Simulation summary

Q: What does rev-vdW-DF2 give for the band of the Si-O stretch of OH bonded to Si (mixed with the bend of OH bonded to Si; motion of the slab's own bonds; 4 modes per cell) at the reacting site before the step O-H* + Ru(EtCp)(dmpd) → O-Ru(EtCp)* + Hdmpd (dmpd = 2,4-dimethylpentadienyl) on hydroxylated α-cristobalite SiO₂(101) (single silanols, 4.9 OH/nm²) (in-plane cell area of 1.6 nm²) (remark: not checked against measurements)?
A: The infrared intensity (per cell, field normal to the surface) is 320 km/mol.

Task: estimate the BEEF-vdW on rev-vdW-DF2 geometries result for an ordered monolayer of the phosphonic acid C18H39O3P (R-PO(OH)2 → RPO3H* + H*, R = octadecyl, H* on a surface anion) on TiO₂ (anatase, (101) surface, no adsorbates) (grafting density 3.45 molecules/nm², 2 per simulation cell) (remark: not checked against measurements).
Answer: reaction energy per molecule (from the uncoated surface and the gas, negative if favourable) -2.86 eV

Q: What does scalar-relativistic PBE0 give for a two-atom system of uncharged Ge and Zr in free space (vs. E_cm, classical scattering on the repulsive part of V(r), lowest state found) (remark: not checked against measurements)?
A: The momentum-transfer cross section (at 100 eV) is 4.39 Å², the momentum-transfer cross section (at 300 eV) is 2.69 Å², the momentum-transfer cross section (at 1000 eV) is 1.45 Å² and the momentum-transfer cross section (at 3000 eV) is 0.774 Å².

Q: What does ωB97M-V with measured sublimation enthalpies and rev-vdW-DF2's formation energy of the solid give for the reaction Ru(chd)(CO)3(g) + 6 AlH3(N(CH3)3)(g) → RuAl6(s) + C6H6(g) + 6 N(CH3)3(g) + 3 CO(g) + 10 H2(g) (chd: 1,3-cyclohexadiene) (remark: this method missed its lab check)?
A: The reaction enthalpy at 298 K is -0.10 eV.

Task: estimate the LAK on r2SCAN geometries result for an O atom (bonded to 1 In and 2 Ga; to 2 Ga and 1 Zn without the defect; 3.61 Å from the defect) at an O vacancy holding two H (charge +2; as one H on metal and a hydroxyl; the missing O was bonded to 1 In, 1 Ga and 2 Zn; nearest metals Ga at 1.9 Å, Zn at 2.1 Å, Zn at 2.5 Å, In at 2.6 Å and Ga at 3.5 Å) in melt-quenched amorphous InGaZnO₄ (quench rate 3 K/ps) (remark: such values missed their lab check; a learned potential made the glass; includes a lasting rearrangement of the glass).
Answer: quadrupole coupling C_Q of ¹⁷O -0.82 MHz

Q: What does r2SCAN meta-GGA give for lanthanum substituting for gallium in corundum-type Ga₂O₃?
A: The Bader charge of the La atom (defect charge 0) is 2.10 e.

Task: estimate the LAK + Boltzmann transport with a constant mean free path result for BaPtAs2 (space group Cmcm) (r2SCAN structure, axes c < a < b) (remark: the same calculation in r2SCAN missed its lab check; so anisotropic that a polycrystal's value can lie far from the mean).
Answer: apparent carrier density from the size of the mean Hall coefficient at 295 K 2.22 ×10²² cm⁻³ and Hall mobility at 295 K per nm of mean free path 1.23 cm²/(V s)

Task: estimate the optB88-vdW//rev-vdW-DF2 result for CH₃N(CH₃)CH₂CHN(CH₃)CH₃ adsorption on Ni-terminated δ-Ni₂Si(100), axes ordered b < a < c (remark: the same calculation in rev-vdW-DF2 missed its lab check).
Answer: formation energy (against CH4(g), NH3(g) and H2(g)) 3.86 eV

Q: What does HSE06 hybrid DFT give for the molecular N₂ interstitial defect in amorphous InGaO (In/Ga = 2/1) (relative to gas-phase N₂ with the Fermi level at the bottom of the conduction band, in the configuration beside a void that for defect charge 0 is molecular N₂, one nitrogen atom bonded to no metal and the other to indium at 2.48 Å) (remark: a learned potential made the glass; not checked against measurements; without dispersion; one site in one model)?
A: The formation energy (charge 0) is 2.80 eV.

Task: estimate the B3LYP-D4/C-PCM result for the second transition state in the aqueous cleavage of the In-As bond of In(OH)2(H2O)-AsH2 (a cluster model of InAs) by acetic acid (3 further explicit waters, etchant at 1 mol/L, a path on which the metal first binds the new group; at this point: In-O forms and H transfer).
Answer: In-As distance (bond to the leaving group) 2.592 Å, magnitude of the imaginary frequency 918 cm-1, In-O distance (forming bond) 2.662 Å and angle between the forming bond and the bond to the leaving group 94 degrees

Q: What does DFT (PBEsol) give for the band of the symmetric Sn-H stretch of SnH3 bonded to Si (one mode per cell) at the reacting site after the step SnH4(g) → SnH3* + H* (at an adatom and the nearest rest atom (bare Si and bare Si)) on clean Si(111)-2×2 with adatoms (1.5 nm² cell) (remark: not checked against measurements; the product may have lower forms)?
A: The infrared intensity (per cell, field normal to the surface) is 36 km/mol.

Task: estimate the DFT (PBEsol) result for the band of the Hf-O stretch of O bonded to two Al and Hf (mixed with the skeletal bend at Al bonded to six O; Al-O stretch of O bonded to two Al and Hf; one mode per cell) at the reacting site after the step O-H* + HfI4 → O-HfI3* + HI on hydroxylated α-Al₂O₃(0001) surface with 15.3 bridging OH groups per nm² (in-plane cell area of 1.4 nm²) (remark: not checked against measurements; the product may have lower forms; rough, from few k-points).
Answer: infrared intensity (per cell, summed over both in-plane directions) 230 km/mol

Q: What does rev-vdW-DF2 give for dissociation of adsorbed CH₂CC into CHCC* and H* on Al-terminated Al₃Ta(110) (remark: this method missed its lab check)?
A: The activation barrier from the adsorbed reactant is 1.16 eV.

Q: What does ωB97M-V/C-PCM//B3LYP-D4 with no outer waters give for the aqueous half-reaction [Sn(C2O4)(OH)2(H2O)2] + 2 H⁺ + 2 e⁻ ⇌ [Sn(C2O4)(H2O)2] + 2 H2O (ligand, in any protonation state: oxalate) (remark: the same calculation in ωB97M-V/SMD missed its lab check)?
A: The standard reduction potential vs SHE is 0.39 V.

Task: estimate the HSE06 hybrid DFT result for a fluorine interstitial defect in α-GaN (charge 0, spin 1/2, about Cs symmetry, nucleus: N with 4 Ga at 1.93 to 1.97 Å, 2.72 Å from the atom with the most spin) (remark: this charge is never the stable one).
Answer: isotropic ¹⁴N hyperfine coupling a 14.7 MHz, axial ¹⁴N hyperfine coupling b (A∥ = a + 2b) 4.30 MHz, quadrupole coupling eQVzz/h of ¹⁴N 0.26 MHz, field-gradient asymmetry η 0.28, net spin on the atom (in its Voronoi cell) 0.078 electrons and net s spin on the atom (in its PAW sphere) 0.006 electrons

Q: What does optB88-vdW//rev-vdW-DF2 give for the reaction CH2OH* → HCHO* + H* on Ir(211) (remark: the same calculation in rev-vdW-DF2 missed its lab check)?
A: The activation barrier from the adsorbed reactant is 0.64 eV.